Simulation summary

We ran DFT-r2SCAN on the Pt_Zr defect in t-zirconium dioxide and found that its distance between Pt and its nearest neighbor O in the -2 charge state is 1.97 Å, its platinum displacement from the lattice site in the -2 charge state is 1.10 Å, its distance between Pt and its nearest neighbor O in the -4 charge state is 1.98 Å and its platinum displacement from the lattice site in the -4 charge state is 1.22 Å.
We ran DFT-HSE06 on the Ptᵢ defect in beta-gallium(III) oxide and found that its distance between Pt and its nearest neighbor O in the +4 charge state is 1.97 Å, its distance between Pt and its nearest neighbor O in the +2 charge state is 1.96 Å and its distance between Pt and its nearest neighbor O in the 0 charge state is 1.96 Å.
We ran DFT-r2SCAN on the Ptᵢ defect in MgO (magnesium oxide) (remark: the guest may have taken a host atom's site) and found that its distance between Pt and its nearest neighbor O in the +4 charge state is 2.01 Å.
When Pt on In's site in ZnInGaO4 [R3m] is calculated with DD-RSH-CAM (remark: this charge state isn't settled), the distance between Pt and its nearest neighbor O in the -1 charge state is 2.07 Å and the platinum displacement from the lattice site in the -1 charge state is 0.01 Å.